First-principles data

## tetragonal Be<sub>2</sub>SnGeAs<sub>4</sub> (space group I-4, #82), -1% isotropic strain within the (001) plane
HSE06 results
minimum optical phonon frequency ω<sub>min</sub> at the Γ point (imaginary modes negative): 92.38 1/cm

## tetragonal Cs<sub>2</sub>CaMgAs<sub>2</sub> (cesium calcium magnesium arsenide) (space group P-4m2, #115)
BLYP results
minimum optical phonon frequency ω<sub>min</sub> at the Γ point (imaginary modes negative): 44.84 1/cm

## rhombohedral Ta-Mo compound TaMo<sub>6</sub> (space group R-3m, #166)
PET-OMat-S (machine-learned potential) results
minimum optical phonon frequency ω<sub>min</sub> at the Γ point (imaginary modes negative): 146.1 1/cm

## tetragonal AgCd<sub>2</sub>GaTe<sub>4</sub> (silver cadmium gallium telluride) (space group I-42m, #121), (001)-plane biaxial strain: +1%, cell clamped out of plane
HSE06 results
minimum optical phonon frequency ω<sub>min</sub> at the Γ point (imaginary modes negative): 36.67 1/cm